DFT-LDA predicts that the (110) surface of HfZr2CN2 [I4mm] (6.9 Å film) (remark: doubtful: it includes the strain energy of another functional's geometry) has a surface energy of 1.96 J/m2. DFT-LDA gives a neutral vacancy on the Mo sublattice (site 2 of 3) in monoclinic WMo3S4Te4 [Pm] (24-atom simulation cell, with respect to the elemental phases) (remark: doubtful: it includes the strain energy of another functional's geometry) a formation energy of 3.73 eV.